formula & space group & theory & remark & E$_{f}$ [eV/atom] & experiment \\
\hline
orthorhombic Ba$_{2}$Fe$_{4}$P$_{3}$Sb & Amm2 & GGA-PBE & - & -0.66 & - \\
tetragonal thallium copper selenide TlCuSe & P4/nmm & BEEF-vdW & - & -0.25 & formation enthalpy -80.5 kJ/mol (298 K, EMF) \\
cubic intermetallic BaAu$_{4}$Sn & F-43m & HSE & doubtful: it includes the strain energy of another functional's geometry & -0.36 & - \\
hexagonal intermetallic TaWIr$_{6}$ & P-6m2 & r²SCAN & - & -0.56 & - \\